| formula | case | method | remark | Cu 2p3/2 binding energy (referenced to the Fermi level, calibrated to one measured line) [eV] | Cu 2p3/2 relative binding energy (substrate line set to zero) [eV] |
|---|---|---|---|---|---|
| clean Cu(110) | surface Cu atom (bonded to H and 7 Cu; 0.1 Å above the adsorbate-free surface's top heavy atom; one of 2 alike) beside the adsorbed product of the step NH3 → NH2* + H* (NH3 dissociates at a bond to H), coverage 0.93 per nm² | RPBE ΔSCF on r2SCAN+rVV10 geometries | the product may have lower forms | 932.59 | -0.22 |